DFT results

elementary step O3* → O2* + O* over Ru(0001) in the presence of 1.3 adsorbed PhEt molecules per nm², 1.59 nm² cell, PhEt: ethylbenzene by optB88-vdW//rev-vdW-DF2 (remark: the same calculation in rev-vdW-DF2 missed its lab check on clean surfaces' barriers; an adsorbed state may be short-lived; no saddle, as the path falls straight to the products; a reactant or product has no intact minimum) => highest energy on the proposed pathway, referenced to products adsorbed on separate slabs 3.14 eV
dissociation of SiH2Cl2* into SiH2Cl* and Cl* on the Si-terminated C54 TiSi2(111) surface precovered with 17.6 Ti atoms/nm², surface cell area 1.36 nm² by RPBE//rev-vdW-DF2 (remark: the program warned about an electronic state; an adsorbed state may be short-lived; no saddle, as the path falls straight to the products; a reactant or product has no intact minimum; further bonds break past the saddle) => highest energy on the proposed pathway, referenced to products adsorbed on separate slabs 3.66 eV